First-principles data

bare Ru(0001), reaction HfCp(NMe2)3 → Hf(C5H5)(NMe2)2* + NMe2* (HfCp(NMe2)3 = (cyclopentadienyl)tris(dimethylamido)hafnium) at a full inhibitor layer of trimethoxy(propyl)silane (bound by Si(nPr)(OMe)3 → SiC6H15O3* + ½ H2; 1.9 per nm²), 1.57 nm² cell by r²SCAN+rVV10 (remark: the inhibitors move aside, over an unknown barrier) => partial charge of the reacting Ru atom at the transition state from Bader analysis 0.14 e, partial charge of the reacting Hf atom at the transition state from Bader analysis 2.26 e, partial charge of the reacting N atom at the transition state from Bader analysis -1.09 e